DFT results

[HLE17] TaVPt2 (space group P4/mmm): DOS near E_F (about ±0.4 eV) = 0.912 states/eV per atom
[TPSS] hexagonal TiCo6Ge6 (space group P6/mmm), -2.25% strain applied along the [0001] axis: DOS near E_F (about ±0.4 eV) = 0.682 states/eV per atom
[SCAN+rVV10] cubic RbFeCl3 (space group Pm-3m), -1.5% strain applied along the [001] axis (remark: doubtful: the average over energy may be far from the value at the Fermi level itself, and can even change the other way): DOS near E_F (about ±0.4 eV) = 0.561 states/eV per atom
[HSEsol] PuAl3 (space group Pm-3m): DOS near E_F (about ±0.4 eV) = 0.548 states/eV per atom, maximum local spin moment = 5.053 μ_B
[DFT-HSE06] trigonal Mo2Re2S3Te5 (space group P3m1), at 1.5 GPa: DOS near E_F (about ±0.4 eV) = 0.231 states/eV per atom, degree of spin polarisation around E_F = 43.32 %, maximum local spin moment = 0.779 μ_B
[HSE06+D3(BJ)] C14H18Ag2Cl4As2 (space group C2/m): DOS near E_F (about ±0.4 eV) = 0.041 states/eV per atom
[r2SCAN+D3(BJ)] TaPt4Se8Te2 (space group P3m1): DOS near E_F (about ±0.4 eV) = 0.300 states/eV per atom, arithmetic mean of the Voigt and Reuss shear moduli = 25.99 GPa, Young's modulus (Voigt–Reuss–Hill average) = 64.44 GPa, elastic stiffness coefficient c11 = 151.6 GPa, elastic stiffness coefficient c12 = 47.26 GPa, elastic stiffness coefficient c13 = 25.31 GPa
[DFT-r2SCAN] orthorhombic VW3O8 (space group Immm), -3.6% strain applied along the [001] axis: DOS near E_F (about ±0.4 eV) = 0.325 states/eV per atom, degree of spin polarisation around E_F = -17.82 %, maximum local spin moment = 1.821 μ_B, axial stress under uniaxial loading (tensile positive) = -20.16 GPa